Computed values

## a-SiO2 (4.1 OH/nm²), band of the wag of CH2 bonded to C and N (one mode per cell) at the reacting site after the step (O)2Hf(NEtMe)2* + H2O → (O)2Hf(NEtMe)(OH)* + HNEtMe (earlier: Hf(NEtMe)4 binds at O-H and loses NEtMe as HNEtMe, then the grafted group loses NEtMe as HNEtMe to another O-H), 1.5 nm² surface cell
r2SCAN+rVV10 results
remark: such values missed their lab check in r2SCAN+rVV10; one small patch, and a learned potential made the glass; the product may have lower forms
harmonic frequency ω: 1366 cm^-1